- clean CoSi₂(111) with the surface stacking sequence Si/Co/Si, surface Co atom (bonded to 7 Si, and to Mo of the adsorbate; 0.2 Å below the adsorbate-free surface's top heavy atom) beside reacted MoF6 (split into F4Mo (on Co and Si) and 2 × F (on Si)), surface coverage 0.91 nm⁻²: PBEsol ΔSCF on r²SCAN+rVV10 geometries (remark: its lab check passed, but had no case like this; its calibration, in a metal, may not carry over; other products may be lower) Co 2p3/2 XPS peak position on a Fermi-referenced binding-energy scale calibrated with one measured line 779.11 eV
- orthorhombic IrIn₂ (Fddd), r2SCAN-relaxed structure, a < b < c: r2SCAN resistivity–mean free path product for transport along a, constant-λ approximation 11.9 ×10⁻¹⁶ Ω m², ρ₀λ product along b (constant mean free path approximation) 15.9 ×10⁻¹⁶ Ω m², ρλ along the c axis at constant λ 15.4 ×10⁻¹⁶ Ω m², ρ×λ figure of merit (constant mean free path, from the isotropic average of the conductivity tensor) 14.2 ×10⁻¹⁶ Ω m²
- amorphous InZnO_x (In/Zn = 1/1), Zn atom (bonded to 4 O; 2.80 Å from the defect) at interstitial H (charge -1; as a hydroxyl; nearest metals Zn at 2.5 Å, In at 2.6 Å, In at 2.7 Å, Zn at 2.8 Å and In at 2.8 Å): r2SCAN (remark: such values missed their lab check; a learned potential made the glass; it may ionize in a larger cell; metals trap two of the electrons, and in HSE06 such forms are almost never as stable as charge +1; includes a lasting rearrangement of the glass) C_Q (e²qQ/h) of ⁶⁷Zn 30.7 MHz, asymmetry parameter of the nuclear quadrupole interaction 0.24
- B-Ta₂O₅ (C2/c), As at the Ta position: r²SCAN with HSE06 band edges (remark: the host's gap is unsure; the carriers probably lie mostly on the host's atoms) transition level (2−/0) above E_v 3.03 eV, transition level (2−/0) below E_c 1.71 eV
- gas-phase reaction [SnI4]2 → 2 SnI4: PBE0-D3(BJ) (remark: the dimer is a loose pair) enthalpy of dissociation at 298 K 24.0 kJ mol⁻¹, molar reaction entropy Δ_rS_m at 298 K and 1 bar 152 J/(mol K)
- CuAl (C2/m), Al on Cu's site, site of multiplicity 2 and symmetry 2/m, cell with β = 125°: r²SCAN + dilute-defect thermodynamics with r²SCAN vibrations (remark: not checked against measurements) log10 c_eq (per lattice site) at 400 °C, stoichiometric composition -4.1, log₁₀ of the thermal-equilibrium defect concentration per lattice site at 400 °C for an 0.2 at.% Al excess -2.9, log₁₀ of the thermal-equilibrium defect concentration per lattice site at 400 °C for an 0.2 at.% Cu excess -5.2
- A-La₂O₃, Zn at the La position, total magnetization (μB): 0 for q = -1, 1 for q = -2: HISS (remark: one charge is never the lowest (negative U)) ΔQ (-1/-2) 6.48 amu^½ Å, maximum atomic displacement between charge states -1 and -2 0.69 Å
- half-Heusler MgNiBi (F-43m): r2SCAN unit cell dimension a 6.2001 Å [measured: a = 6.166 Å (cubic fluorite-like)]
- the gas-phase reaction Si(CH3)3(OCH3) + SiH3NHSiH3 → Si(CH3)3(N(SiH3)2) + CH3OH, second reactant: a molecular model of an imide bridge; surface modeled: silicon nitride: PW6B95-D3(BJ)//ωB97X-D3(BJ) (remark: not checked against measurements) singlet TS enthalpy relative to isolated reactants (T = 298 K) 153.4 kJ mol⁻¹
- reaction Si(CH3)2(N(C(CH3)(NCH3))(CH3))* → Si(CH3)(N(C(CH3)(NCH3))(CH3))* + CH3* on Ni(111): harmonic transition-state theory on optB88-vdW//rev-vdW-DF2 (remark: the same calculation in rev-vdW-DF2 missed its lab check on barriers) log10(k_f/s⁻¹) at 200 °C 4.3, log10(k_f/s⁻¹) at 300 °C 5.8, log10(k_f/s⁻¹) at 400 °C 6.8, 300 °C reverse rate constant per site at unit coverages, log10(k/s⁻¹) 6.1
- 4H-SiC, vacancy–Si defect pair (V_{C}–Si_{C}), 4H polytype, charge +1, spin 1/2, on the quasi-cubic site of C and the quasi-cubic site of C, about C1 symmetry, nucleus: Si with 2 C at 1.89 Å and 2 Si at 2.20 to 2.56 Å, 3.2 Å from the atom with the most spin: PBEsol on HSE06 geometries ∫(ρ↑ − ρ↓) dV over the atom's Voronoi cell 0.106 electrons
- gas-phase reaction [Ga(OH)3]2 → 2 Ga(OH)3: PBE0-D3(BJ) (remark: not checked against measurements) enthalpy of dissociation at 298 K 173.2 kJ mol⁻¹, molar reaction entropy Δ_rS_m at 298 K and 1 bar 158 J/(mol K)